BaCaNb2O6 in Pmmm, No. 47, lattice fixed to that of BaCaTi2O6
functional: DFT (PBEsol)
DOS near EF (about ±0.2 eV): 0.223 states/eV per atom

CoSnH3 in Cmcm, No. 63, at a pressure of 4 GPa
functional: r2SCAN+rVV10
DOS near EF (about ±0.2 eV): 0.319 states/eV per atom

CoNi3Si4 in R3, No. 146, +3% (0001) biaxial strain, out-of-plane dimension fixed
functional: DFT (PBE)
DOS near EF (about ±0.2 eV): 0.382 states/eV per atom
energy difference ΔE with respect to the unstrained lattice: 24.99 meV/atom
average in-plane normal stress (+ tensile, − compressive): 11.05 GPa

FePt2Li in P4/mmm, No. 123
functional: DFT (PBEsol)
remark: not the ground state
DOS near EF (about ±0.2 eV): 0.758 states/eV per atom
⟨vF⟩: 3.585 10⁵ m/s
spin polarization P close to the Fermi level: -53.55 %
G_VRH: 61.79 GPa
Young's modulus E in the Hill approximation: 166.0 GPa
elastic stiffness constant C11: 261.3 GPa

rock-salt HfC, under uniaxial strain of -1% in the [001] direction
functional: DFT (PBEsol)
DOS near EF (about ±0.2 eV): 0.144 states/eV per atom
energy difference ΔE with respect to the unstrained lattice: 1.954 meV/atom
σ (uniaxial, tension positive): -5.257 GPa

Au in Fm-3m
functional: RPBE
DOS near EF (about ±0.2 eV): 0.290 states/eV per atom
⟨vF⟩: 13.59 10⁵ m/s

SiC in P63/mmc
functional: r2SCAN meta-GGA
DOS near EF (about ±0.2 eV): 0.074 states/eV per atom
E − E(P63mc): 860.9 meV/atom

TiNbAl6 in Cmmm
functional: DFT (PBE)
DOS near EF (about ±0.2 eV): 0.322 states/eV per atom
G_VRH: 97.16 GPa
Young's modulus E in the Hill approximation: 228.0 GPa

NdPd2Si2 in I4/mmm, +1.6% biaxial strain in the (001) plane
functional: r2SCAN meta-GGA
DOS near EF (about ±0.2 eV): 0.622 states/eV per atom
spin polarization P close to the Fermi level: 12.72 %
highest spin magnetic moment among all atomic sites: 2.796 Bohr magnetons

Re2CoB2 in P4/mbm, No. 127
functional: r2SCAN meta-GGA
DOS near EF (about ±0.2 eV): 0.604 states/eV per atom

Pt
functional: MS2
DOS near EF (about ±0.2 eV): 1.712 states/eV per atom
⟨vF⟩: 4.430 10⁵ m/s

hexagonal close-packed Y, under uniaxial strain of -1.5% in the [11-20] direction
functional: LDA (VWN)
DOS near EF (about ±0.2 eV): 2.039 states/eV per atom
⟨vF⟩: 2.495 10⁵ m/s

Ge4C in Imma, No. 74, lattice fixed to that of Si4C
functional: PW91
DOS near EF (about ±0.2 eV): 0.184 states/eV per atom

TiCoNiSi6 in P3m1, No. 156
functional: DFT-LDA
DOS near EF (about ±0.2 eV): 0.256 states/eV per atom

SiNbAlC in P-3m1, No. 164
functional: DFT-LDA
DOS near EF (about ±0.2 eV): 0.428 states/eV per atom

CuCdGaO3 in P3m1, No. 156, at a pressure of 4 GPa
functional: AM05+U
DOS near EF (about ±0.2 eV): 0.312 states/eV per atom